At the RPBE//rev-vdW-DF2 level, the reaction CHCHCHCCH* → CHCCH* + C2H2* on Co/Si-terminated CoSi2(110) (remark: not checked against measurements) shows a ΔE of reaction with adsorbates at infinite separation of 0.64 eV.